- methylated amorphous SiO2 as a model for SiOCH, with 2.8 Si–CH3 nm⁻² and 1.4 OH nm⁻², (1,3-cyclohexadiene)(p-cymene)ruthenium adsorbed on a full inhibitor layer of bis(dimethylamino)dimethylsilane (bound by SiMe2(NMe2)2 + H* → SiC4H12N* + C2H7N; 0.7 per nm²), supercell area of 1.45 nm²: transition-state theory on r²SCAN+rVV10 (remark: not checked against measurements; one patch of a glass that a learned potential made; the slab may have a lower form; with estimated vibrations) Arrhenius activation energy of molecular desorption (250 °C) 0.72 eV, log10 of the prefactor of molecular desorption in s⁻¹ (250 °C) 18.9, log10 of the rate constant of molecular desorption in s⁻¹ (150 °C) 10.3, log10 of the rate constant of molecular desorption in s⁻¹ (250 °C) 12.0, log10 of the rate constant of molecular desorption in s⁻¹ (350 °C) 13.1
- a-InGaZnO4 at a low density of 5.24 g/cm³, Ga atom (bonded to 5 O; 3.09 Å from the defect) at an O vacancy holding one H (charge -1; as H on metal; the missing O was bonded to 2 In and 1 Zn; nearest metals In at 1.6 Å, In at 1.8 Å, Zn at 2.2 Å, Zn at 2.6 Å and In at 3.4 Å): LAK on r²SCAN geometries (remark: such values missed their lab check; a learned potential made the glass; metals trap two of the electrons, and in HSE06 such forms are almost never as stable as charge +1) quadrupole coupling C_Q of ⁷¹Ga 12.5 MHz
- polar orthorhombic (space group No. 29) Hf0.5Zr0.5O2 co-substituted with Gd (6.25% of cation sites) and Sc (6.25% of cation sites) plus compensating O-site vacancies (3.12% of O sites), zero external stress, one Hf14Zr14Gd2Sc2O62 SQS supercell, one domain, index 1 for the long axis and 3 for the polar axis, pointing along P relative to fluorite: hybrid DFT (HSE06) (remark: not checked against measurements; the polar phase is strongly distorted; functionals disagree widely) piezoelectric constant e33 -0.10 C/m²
- F⁻ formation from gas-phase C2F3⁻ by neutral loss of C2F2, parent molecule: trifluorovinyl radical: ωB97M-V//ωB97X-D3(BJ) (remark: not checked against measurements) dissociation energy at 0 K 2.26 eV
- amorphous indium gallium zinc oxide with an atomic ratio of In:Ga:Zn = 1:2:1, O atom (bonded to 1 Ga and 2 Zn; 2.87 Å from the defect) at an O vacancy (charge +2; the missing O was bonded to 3 Ga; nearest metals Ga at 2.5 Å, Ga at 2.7 Å, Ga at 3.3 Å, Zn at 3.3 Å and Zn at 3.4 Å): DFT (r2SCAN) (remark: not checked against measurements; a learned potential made the glass; includes a lasting rearrangement of the glass; without the cell's charged background, about 0.2 eV higher per unit of positive charge; with the core hole its sign may differ) initial-state O 1s binding-energy shift (relative to its element's mean in the defect-free film) -0.39 eV, initial-state O 1s binding-energy shift (relative to the same atom without the defect) 0.16 eV
- adsorbed CH3F on Al-terminated Al3Ta(110): optB88-vdW//rev-vdW-DF2 (remark: the same calculation in rev-vdW-DF2 missed its lab check) adsorption energy (negative if bound) -0.31 eV, formation energy (against CH4(g), HF(g) and H2(g)) 0.76 eV
- monoclinic HfO2, Li_i, charge 0, spin 1/2, about C1 symmetry, nucleus: Hf with 7 O at 2.05 to 2.26 Å and 1 Li at 2.43 Å, with the most spin: DD-PBE0 on HSE06 geometries (remark: this charge is never the stable one) net spin on the atom (in its Voronoi cell) 0.289 electrons
- SnF4(001), ligand transfer F* + SiCl2(CH3)2 → Cl* + SiFCl(CH3)2, which hands Cl to a top Sn atom (originally bonded to 6 F), 1.65 nm² cell: transition-state theory on rev-vdW-DF2//r²SCAN+rVV10 (remark: r2SCAN+rVV10 missed its lab check on barriers; a higher saddle may lie on the way) log10 of the rate of crossing the barrier in s⁻¹ (from the gas at 1 Torr, per free site, 150 °C) -5.5, log10 of the rate of crossing the barrier in s⁻¹ (from the gas at 1 Torr, per free site, 250 °C) -4.5, log10 of the rate of crossing the barrier in s⁻¹ (from the gas at 1 Torr, per free site, 350 °C) -3.8, log10 of the rate constant of crossing the barrier in s⁻¹ (from the adsorbed state, 150 °C) 2.1, log10 of the rate constant of crossing the barrier in s⁻¹ (from the adsorbed state, 250 °C) 4.2, log10 of the rate constant of crossing the barrier in s⁻¹ (from the adsorbed state, 350 °C) 5.6
- Re-doped 2H-WSe2 (P63/mmc) with 4.17% of W sites substituted (6.7×10²⁰ cm⁻³), bulk layered crystal, periodic array of neutral dopants, at the undoped r2SCAN+rVV10 lattice, site symmetry mm2, no spin-orbit coupling: TASK on r²SCAN+rVV10 geometries (remark: not checked against measurements; another form is close in energy, and other methods may prefer it) shift of the valence band edge on doping (aligned at the host's cores) -0.032 eV, spectral weight kept by the valence band edge 97 %, share of the valence band edge on Re 4.5 %, spin splitting of the valence band edge (minority minus majority) 0.041 eV, shift of the conduction band edge on doping (aligned at the host's cores) -0.032 eV, spectral weight kept by the conduction band edge 73 %
- the gas-phase dissociative ionization e⁻ + TeH(SH) → Te(SH) + H⁺ + 2 e⁻: r²SCAN-D4//ωB97X-D3(BJ) (remark: not checked against measurements) thermochemical threshold energy at 0 K 16.09 eV
- gas-phase dissociative electron attachment e⁻ + SiPhCl3 → SiCl3 + Ph⁻: r²SCAN-D4//ωB97X-D3(BJ) (remark: not checked against measurements) thermochemical threshold energy at 0 K 3.15 eV
- (11-20) hexagonal NTa surface in P-6m2, WC prototype, 16.1 Å slab optimized with 1×1 periodicity, cut across a 1.47 Å interplanar gap, each side ending in Ta and N, N site 0.06 Å beneath the top surface atom: DFT (r2SCAN) (remark: r2SCAN probably overstates the clean faces' magnetism) outward displacement from the bulk site -0.14 Å, lateral displacement from the bulk site 0.11 Å, Bader charge -1.53 e, shortest N-Ta distance 2.065 Å, atomic magnetic moment 0.01 μB